First-principles data

compound; symmetry; system; method; result
Fe9B; P63/mmc; -; r2SCAN; magnetization M 2.24 μ_B/atom
FeGeF7; C2221; -; r2SCAN+U+rVV10; "mass per unit volume 4.28 g/cc; decomposition energy ΔEd (compound minus competing phases) 18 meV/atom"
LiAgFeNbO5; Pca21; -; r2SCAN; "largest site-resolved magnetic moment 3.59 μB; magnetization 0.00 T; E(lowest non-FM order) − E(FM) -340 meV per magnetic atom"
Co3MoN4; P-43m; (331) surface plane; r2SCAN; surface formation energy 1.56 J m-2